DFT results

KTlZn2As2 (potassium thallium zinc arsenide) (space group P-3m1)
functional: SevenNet-l3i5 (machine-learned potential)
remark: without LO-TO splitting
highest-frequency Γ mode without LO–TO splitting: 215 1/cm

NaNiTl2F6 (sodium nickel thallium fluoride) (space group I4/mmm)
functional: SevenNet-0 (machine-learned potential)
remark: doubtful; without LO-TO splitting
highest-frequency Γ mode without LO–TO splitting: 414 1/cm

Tl2O (space group R-3m)
functional: r2SCAN+D3(BJ)
calculated E_gap: 0.83 eV

SnHg2SiP4 (space group I-4)
functional: r2SCAN
electron effective mass: 0.07 mₑ

MgSb2 (magnesium antimonide) (space group Cmce)
functional: PBEsol
polycrystalline shear modulus in the Voigt-Reuss-Hill approximation: 20.51 GPa
polycrystalline Young's modulus (Hill): 53.40 GPa
Voigt-Reuss-Hill Poisson ratio ν_VRH: 0.302
polycrystalline longitudinal sound velocity: 3.681 km s⁻¹
polycrystalline transverse sound velocity: 1.960 km s⁻¹
Debye temperature (elastic): 215.3 K

C22H12N2O2S (space group P-1), under 1 GPa pressure
functional: r2SCAN+D3(BJ)
remark: doubtful
electron effective mass: 4.30 mₑ

intermetallic NbAg7 (space group Fm-3m)
functional: PBEsol
heat of formation: 0.31 eV atom⁻¹

MgZr4N5 (magnesium zirconium nitride) (space group Immm), (001) biaxial strain, ε = +3%
functional: PET-OMAD-S (machine-learned potential)
average volume per atom: 12.0 Å³ per atom

Ba6SSe3Te2 (space group C2/m), (100) biaxial strain, ε = -1.6%
functional: PBEsol
strain-induced change in total energy: 6.475 meV atom⁻¹
average of the two in-plane principal stresses (tension taken as positive): -1.748 GPa

FeCuBr2I2 (space group P1)
functional: HSE06
remark: doubtful
electron effective mass: 7.08 mₑ

Rb2MgIBr3 (space group Immm), at 1.5 GPa
functional: PBEsol
median of the optical transition energies: 7.842 eV

Cd2SnSTe2 (space group P-3m1), constrained to the SnGe2STe2 lattice
functional: HSE06
calculated E_gap: 0.00 eV

SrMg2Ni (space group Cmcm)
functional: PBEsol
calculated E_gap: 0.00 eV

BaZn7O8 (barium zinc oxide) (space group P3m1)
functional: DD-r2SCANH
calculated min. direct gap: 3.016 eV

Be3CdZn3S7 (beryllium cadmium zinc sulfide) (space group R3m)
functional: HSE06
remark: doubtful: it includes the strain energy of another functional's geometry
heat of formation: -0.92 eV atom⁻¹

TaNa3Se3Te (space group Cmc21)
functional: HSE06
calculated E_gap: 1.95 eV

Nb4Mn3Fe (space group Pmmm), -1.6% biaxial strain in the (010) plane
functional: PBEsol
length of lattice vector a: 2.983 Å
unit cell dimension b: 4.352 Å
unit-cell parameter c: 8.396 Å
theoretical density: 9.024 g/cc
mean nearest-neighbor separation: 2.572 Å
smallest first-neighbour distance of manganese: 2.568 Å

anti-CdCl2-type Cs2O (space group R-3m)
functional: HSE06@PBE
calculated E_gap: 2.28 eV
lab value: band gap 2.0 eV

intermetallic Fe2Rh3Pt2Ni (space group Pmm2)
functional: LDA
remark: doubtful
near-Fermi-level density of states (DOS, window half-width ≈ 0.2 eV): 1.527 states/eV per atom

YRu4Si6 (yttrium ruthenium silicide) (space group I-42m), uniaxial [110] strain of -4.5%
functional: r2SCAN
average volume per atom: 15.8 Å³ per atom

intermetallic Mo2RuCo3 (space group R-3m)
functional: WC
near-Fermi-level density of states (DOS, window half-width ≈ 0.2 eV): 1.516 states/eV per atom
spin polarisation near the Fermi level: -23.23 %
largest single-site spin moment (m_max): 0.905 Bohr magnetons

CaIrFeP2 (calcium iridium iron phosphide) (space group I-4m2)
functional: TM
heat of formation: -0.81 eV atom⁻¹

Sn3Ge2SiN8 (space group R3m)
functional: SevenNet-0 (machine-learned potential)
average volume per atom: 11.6 Å³ per atom

VCdI4 (vanadium cadmium iodide) (space group C2/m)
functional: HSE06+D3(BJ)
largest single-site spin moment (m_max): 2.677 Bohr magnetons

tetradymite-type Bi2Te2Se (space group R-3m), +4.5% uniaxial strain along [11-20]
functional: PET-MAD-S 1.6+D3(BJ) (machine-learned potential)
strain-induced change in total energy: 8.200 meV atom⁻¹
axial stress under uniaxial loading (tensile positive): 1.740 GPa

β1-potassium hexafluorouranate(IV)
functional: HSE06
largest single-site spin moment (m_max): 1.699 Bohr magnetons

intermetallic Mn2Ir4GaAl (space group P4/mmm)
functional: PBEsol
average volume per atom: 13.5 Å³ per atom

AlGa3SbAs3 (space group P3m1)
functional: PBEsol
average volume per atom: 24.2 Å³ per atom

Ge3Si2C (space group P3m1), under 2 GPa pressure
functional: MACE-MPA-0 (machine-learned potential)
average volume per atom: 18.0 Å³ per atom

Pb3Zn2Te5 (lead zinc telluride) (space group R-3m)
functional: PET-MAD-S 1.6 (machine-learned potential)
average volume per atom: 30.0 Å³ per atom

monoclinic lanthanum tantalate (space group P21/c)
functional: optB88-vdW
calculated E_gap: 3.51 eV

Cd2MgZn3S6 (cadmium magnesium zinc sulfide) (space group Pm)
functional: PBEsol
electron effective mass: 0.17 mₑ